First-principles data

NbCoAs [Pnma] was studied in r2SCAN+rVV10, where its density equals 9.09 g/cm³, its energy above competing phases equals 18 meV/atom, its cohesive energy equals 5.45 eV/atom and its states at Fermi level equals 0.41 per eV per atom. rhombohedral F6IrNa [R-3, no. 148] was studied in r²SCAN, where its density equals 4.71 g/cm³, its energy above competing phases equals -42 meV/atom and its cohesive energy equals 3.76 eV/atom. beta-MgO4S was studied in r2SCAN+rVV10, where its density equals 2.98 g/cm³, its energy above competing phases equals 8 meV/atom and its cohesive energy equals 4.88 eV/atom. In experiments on MgO4S (orthorhombic), the density is 2.908 g/cm³ (calculated from X-ray cell). In experiments on MgO4S (phase not stated), the cohesive energy is 2708.1 kJ/mol (298 K). monoclinic Sb3Te6Y [P21/m, no. 11] was studied in r²SCAN, where its density equals 5.85 g/cm³, its energy above competing phases equals 32 meV/atom and its cohesive energy equals 3.02 eV/atom. Within r²SCAN, Y5S7 [C2/m] is found to have a density of 4.04 g/cm³, a cohesive energy of 5.84 eV/atom and a states at Fermi level of 0.118 per eV per atom. In experiments on Y5S7 (C2/m), the density is 4.18 g/cm³ (X-ray). Within r²SCAN, hexagonal MoN2Ti [P63/mmc, no. 194] is found to have a density of 7.33 g/cm³, an energy above competing phases of 202 meV/atom, a cohesive energy of 6.01 eV/atom and a states at Fermi level of 0.69 per eV per atom. orthorhombic Cu2PdTi2 [Immm, no. 71] was studied in r²SCAN, where its density equals 7.74 g/cm³, its energy above competing phases equals 76 meV/atom, its cohesive energy equals 4.51 eV/atom and its states at Fermi level equals 0.63 per eV per atom. SnTe [Pnma] was studied in r2SCAN+rVV10, where its density equals 6.31 g/cm³, its energy above competing phases equals 14 meV/atom and its cohesive energy equals 3.22 eV/atom. Measurements on SnTe (Fm-3m) find a density of 6.47 g/cm³ and a cohesive energy of 568 kJ/mol, or 2.94 eV per atom (heats of formation). orthorhombic P2Rb2S6 [Immm, no. 71] was studied in r2SCAN+rVV10, where its density equals 2.65 g/cm³, its energy above competing phases equals -62 meV/atom and its cohesive energy equals 3.54 eV/atom. trigonal Ca2Cl2S [P-3m1, no. 164] was studied in r²SCAN, where its density equals 2.30 g/cm³, its energy above competing phases equals 13 meV/atom and its cohesive energy equals 4.56 eV/atom. Within r²SCAN, monoclinic HfSSe2 [P21/m, no. 11] is found to have a density of 6.60 g/cm³, an energy above competing phases of 6 meV/atom and a cohesive energy of 4.85 eV/atom. triclinic P10Si7Sr [P1, no. 1] was studied in r²SCAN, where its density equals 2.69 g/cm³, its energy above competing phases equals -5 meV/atom and its cohesive energy equals 4.13 eV/atom. rock salt PY [Fm-3m, no. 225] was studied in r2SCAN+rVV10, where its density equals 4.38 g/cm³, its energy above competing phases equals -271 meV/atom, its cohesive energy equals 5.83 eV/atom and its states at Fermi level equals 0.08 per eV per atom. As measured, it has a density of 4.388 g/cm³ (X-ray) and a cohesive energy of 1051 kJ/mol (heats of formation). orthorhombic Ca2NiSi [Amm2, no. 38] was studied in r²SCAN, where its density equals 2.95 g/cm³, its energy above competing phases equals 73 meV/atom, its cohesive energy equals 3.78 eV/atom and its states at Fermi level equals 0.36 per eV per atom. Within r²SCAN, wolframite-type NbO4Sc is found to have a density of 4.80 g/cm³, an energy above competing phases of -54 meV/atom and a cohesive energy of 7.00 eV/atom. monoclinic O5Sb2 [C2/c, no. 15] was studied in r2SCAN+rVV10, where its density equals 6.73 g/cm³, its energy above competing phases equals -137 meV/atom and its cohesive energy equals 4.33 eV/atom. Experiment gives it a density of 6.7 g/cm³ and a cohesive energy of 4.2 eV per atom. CrCo6Ga5 [Cmmm] was studied in r²SCAN, where its density equals 8.96 g/cm³, its energy above competing phases equals 20 meV/atom, its cohesive energy equals 3.97 eV/atom and its states at Fermi level equals 0.41 per eV per atom. Within r²SCAN, cubic Ga4Mo [Im-3m, no. 229] is found to have a density of 6.26 g/cm³, an energy above competing phases of -41 meV/atom, a cohesive energy of 3.57 eV/atom and a states at Fermi level of 0.04 per eV per atom. rhombohedral FNZr [R-3m, no. 166] was studied in r²SCAN, where its density equals 5.07 g/cm³, its energy above competing phases equals 122 meV/atom and its cohesive energy equals 6.50 eV/atom. Within r2SCAN+U, monoclinic Cu2FeNa3O6 [C2/m, no. 12] is found to have a density of 4.70 g/cm³ and an energy above competing phases of 33 meV/atom. Within r²SCAN, rhombohedral La6O12Os [R-3, no. 148] is found to have a density of 6.63 g/cm³, an energy above competing phases of 3 meV/atom and a cohesive energy of 6.67 eV/atom. Within r2SCAN+U, monoclinic AlCe2O6V [P21/c, no. 14] is found to have a density of 6.60 g/cm³ and an energy above competing phases of 12 meV/atom. Within r²SCAN, hexagonal AlAuTi [P63/mmc, no. 194] is found to have a density of 9.19 g/cm³, an energy above competing phases of -33 meV/atom, a cohesive energy of 4.46 eV/atom and a states at Fermi level of 0.57 per eV per atom. tetragonal I3NaO8 [P-4, no. 81] was studied in r²SCAN, where its density equals 4.61 g/cm³, its energy above competing phases equals -16 meV/atom and its cohesive energy equals 2.84 eV/atom.